DFT results

IrPt6Pd [P4/mmm], neutral Ir vacancy, 32-atom cell, from the pure elements; GAM (remark: doubtful: it includes the strain energy of another functional's geometry); defect formation enthalpy ΔHf 0.51 eV
trigonal Cd2OS [P3m1], neutral Cd self-interstitial (Cd(i)), vs. pure elements, 36 atoms/cell; LDA (remark: doubtful: it includes the strain energy of another functional's geometry); defect formation enthalpy ΔHf 0.67 eV
orthorhombic intermetallic MnFe14Zn [Cmmm], neutral vacant Fe site (VFe) (site 4 of 6), vs. pure elements, 32 atoms/cell; r2SCAN+rVV10 (remark: doubtful: it includes the strain energy of another functional's geometry); defect formation enthalpy ΔHf 2.37 eV
triclinic intermetallic Ag7Al [P-1], neutral vacant Ag site (VAg) (site 4 of 4), Ag-rich case, periodic cell with 24 atoms; LDA (remark: doubtful: it includes the strain energy of another functional's geometry); defect formation enthalpy ΔHf 1.17 eV
triclinic intermetallic Pd5Al2 [P-1], neutral vacant Pd site (VPd) (13-fold site), Al-rich case, periodic cell with 28 atoms; LDA (remark: doubtful: it includes the strain energy of another functional's geometry); defect formation enthalpy ΔHf 1.08 eV
triclinic intermetallic Ta8Nb5 [P-1], neutral vacant Ta site (VTa) (site 3 of 4), Ta-rich case, periodic cell with 26 atoms; HSE06 (remark: doubtful: it includes the strain energy of another functional's geometry); defect formation enthalpy ΔHf 3.56 eV
trigonal palladium zinc fluoride (PdZn2F6) [P-31m], neutral Pd self-interstitial (Pd(i)), vs. pure elements, 27 atoms/cell; SevenNet-l3i5 (machine-learned potential); defect formation enthalpy ΔHf 2.30 eV
tetragonal barium titanium nickel phosphide (BaTiNiP2) [I-4m2], neutral antisite Ti on the Ni sublattice (TiNi), vs. pure elements, 25 atoms/cell; LDA (remark: doubtful: it includes the strain energy of another functional's geometry); defect formation enthalpy ΔHf 0.21 eV
monoclinic Ga5AlAs5Sb [Pm], neutral antisite Al on the Ga sublattice (AlGa) (site 1 of 5), vs. pure elements, 24 atoms/cell; LDA (remark: doubtful: it includes the strain energy of another functional's geometry); defect formation enthalpy ΔHf -0.27 eV
rhombohedral ordered Ga0.2Al0.8P0.4As0.6 [R3m], neutral antisite P on the As sublattice (PAs) (site 2 of 3), vs. pure elements, 70 atoms/cell; PBEsol; defect formation enthalpy ΔHf -0.30 eV
Ge7Si4C3 [R3m], neutral Ge vacancy (site 2 of 7), 42-atom cell, from the pure elements; PBEsol; defect formation enthalpy ΔHf 0.73 eV
cubic perovskite KCuF3, neutral H at an interstitial site (H(i)), vs. pure elements, 40 atoms/cell; HSE06 (remark: doubtful: it includes the strain energy of another functional's geometry); defect formation enthalpy ΔHf 2.01 eV
trigonal Bi2Sb4Te9 [P3m1], neutral vacant Sb site (VSb) (site 4 of 4), vs. pure elements, 45 atoms/cell; r2SCAN+D3(BJ); defect formation enthalpy ΔHf 1.76 eV
monoclinic HfPt3S2Se6 [Cm], neutral Hf self-interstitial (Hf(i)), vs. pure elements, 24 atoms/cell; r2SCAN+D3(BJ); defect formation enthalpy ΔHf -1.77 eV
Ta2Nb5 [I4/mmm], neutral Ta vacancy, 35-atom cell, Nb-rich; LDA (remark: doubtful: it includes the strain energy of another functional's geometry); defect formation enthalpy ΔHf 3.73 eV
cubic barium platinum indium oxide (Ba2PtInO6) [Fm-3m], neutral vacant O site (VO), vs. pure elements, 30 atoms/cell; MACE-MPA-0 (machine-learned potential); defect formation enthalpy ΔHf 1.97 eV
monoclinic CdZn5S5Se [Cm], neutral vacant S site (VS) (site 4 of 5), vs. pure elements, 36 atoms/cell; r2SCAN; defect formation enthalpy ΔHf 4.07 eV
tetragonal intermetallic Sc9HfAl2 [P4/mmm], neutral vacant Sc site (VSc) (site 1 of 4), vs. pure elements, 24 atoms/cell; r2SCAN; defect formation enthalpy ΔHf 2.50 eV
monoclinic ordered Zr0.5Ti0.5Te2 [P2/m], neutral vacant Te site (VTe) (next to 2 Ti and 1 Zr), vs. pure elements, 24 atoms/cell; rVV10; defect formation enthalpy ΔHf 1.87 eV
tetragonal strontium silver copper phosphide (Sr2AgCu3P4) [P-4m2], neutral vacant Cu site (VCu) (5-fold site), vs. pure elements, 30 atoms/cell; PBEsol; defect formation enthalpy ΔHf 1.16 eV
tetragonal strontium nickel aluminum germanide (Sr2Ni4AlGe3) [P-4m2], neutral antisite Al on the Ni sublattice (AlNi) (site 2 of 3), vs. pure elements, 30 atoms/cell; PBEsol; defect formation enthalpy ΔHf 0.04 eV
Hf2TiTe6 [P-3m1], neutral Te vacancy (site 1 of 3), 36-atom cell, from the pure elements; optPBE-vdW (remark: doubtful: it includes the strain energy of another functional's geometry); defect formation enthalpy ΔHf 3.09 eV
tetragonal silver indium aluminum selenide (AgIn4AlSe8) [P-42m], neutral O at an interstitial site (O(i)), vs. pure elements, 28 atoms/cell; LDA (remark: doubtful: it includes the strain energy of another functional's geometry); defect formation enthalpy ΔHf -1.74 eV
monoclinic intermetallic Au6AgSn5 [Pm], neutral vacant Sn site (VSn) (site 1 of 5), vs. pure elements, 24 atoms/cell; r2SCAN; defect formation enthalpy ΔHf 0.87 eV
triclinic indium gallium arsenide (In3Ga4As7) [P1], neutral vacant Ga site (VGa) (site 4 of 4), vs. pure elements, 28 atoms/cell; WC (remark: doubtful: it includes the strain energy of another functional's geometry); defect formation enthalpy ΔHf 3.10 eV
monoclinic ordered GaP0.25As0.375Sb0.375 [Pm], neutral antisite As on the Ga sublattice (AsGa) (site 6 of 8), vs. pure elements, 32 atoms/cell; HSE06 (remark: doubtful: it includes the strain energy of another functional's geometry); defect formation enthalpy ΔHf 2.24 eV
hexagonal magnesium vanadium gallium carbide (MgV4GaC2) [P-6m2], neutral antisite Ga on the Mg sublattice (Ga(Mg)), vs. pure elements, 32 atoms/cell; PBEsol; defect formation enthalpy ΔHf -1.29 eV
tetragonal intermetallic Mg2Sc2Pd [I4/mmm], neutral antisite Pd on the Sc sublattice (PdSc), vs. pure elements, 25 atoms/cell; PET-OMAD-S (machine-learned potential); defect formation enthalpy ΔHf -0.53 eV
monoclinic lead cadmium tin selenide (Pb4Cd3SnSe8) [Pm], neutral vacant Cd site (VCd) (site 1 of 3), vs. pure elements, 32 atoms/cell; MACE-MPA-0 (machine-learned potential); defect formation enthalpy ΔHf 1.05 eV
orthorhombic BSF [Amm2], neutral Li at an interstitial site (Li(i)), vs. pure elements, 24 atoms/cell; HSE06+D3(BJ) (remark: doubtful: it includes the strain energy of another functional's geometry); defect formation enthalpy ΔHf -0.33 eV
trigonal ordered SnS1.2Se0.8 [P3m1], neutral antisite S on the Se sublattice (SSe) (site 2 of 4), vs. pure elements, 45 atoms/cell; MACE-MPA-0+D3(BJ) (machine-learned potential); defect formation enthalpy ΔHf -0.23 eV
rhombohedral ordered In0.25Ga0.75P0.25As0.75 [R3m], neutral vacant Ga site (VGa) (site 2 of 3), vs. pure elements, 32 atoms/cell; LDA (remark: doubtful: it includes the strain energy of another functional's geometry); defect formation enthalpy ΔHf 3.64 eV